HfTi2SiO8 in P2, neutral Ti vacancy (site 2 of 2), 24-atom cell / TASK / calculated width of the largest electronic gap close to EF 1.966 eV / calculated energy separation between the highest filled and lowest empty states 0.617 eV
B20 CoSi in P213, Ag substituting for Si, 1 in 16 / PBEsol+SOC (remark: doubtful: the moment doesn't fit the electron count, so bands are partly filled on this k-mesh) / cell spin magnetic moment 1.697 μ_B / maximum spin magnetic moment on a single atom 0.188 μ_B / maximum on-site orbital magnetic moment (absolute value) 0.009 μ_B
TaTlSe3 (0 1 0) surface in Pnma, No. 62, film thickness 3.6 Å / HSE / mean nearest-neighbour distance 2.508 angstrom / film thickness (nucleus to nucleus) 2.920 angstrom / minimum atomic pair distance r_min 2.339 angstrom
In2Pd (1 1 1) surface in Fm-3m, No. 225, film thickness 18.3 Å / LDA (remark: doubtful: it includes the strain energy of another functional's geometry) / specific surface energy 0.93 J m-2
AlInN2 in Cm, No. 8, V(In)^{0} center (site 2 of 3), 32-atom simulation cell / GGA-PBEsol (remark: doubtful) / cell spin magnetic moment 1 μ_B / maximum spin magnetic moment on a single atom 0.564 μ_B
SrCaZnP2 in Cmc21 / MACE-MPA-0+D3(BJ) (machine-learned potential) / ΔHf -1.02 eV/atom
NbBr2I2 in Immm, No. 71 / HSE06+D3 / calculated width of the largest electronic gap close to EF 1.794 eV / calculated energy separation between the highest filled and lowest empty states 1.794 eV
Hf2TlC in P63/mmc, (10-10) surface, 14.3 Å film / MS-PBEl / E_vac − EF 3.53 eV
Li2BaSrSb2 in P-3m1 / HISS / calculated direct band gap 1.742 eV / orientationally averaged effective hole mass (harmonic average) 0.229 m0
HfPt3Pd4 in Immm, (010) surface, 9.9 Å film / r²SCAN / density of electronic states g(E) within roughly 0.2 eV on either side of the Fermi level 0.758 states/eV per atom
AgInP2Se6 in P-31c, sheet, 4 layers / r2SCAN+D3(BJ) / orientationally averaged effective hole mass (harmonic average) 0.610 m0
Mo4N3 in Imm2, No. 44 / PET-MAD-S 1.6 (machine-learned potential) / bulk modulus B 287 GPa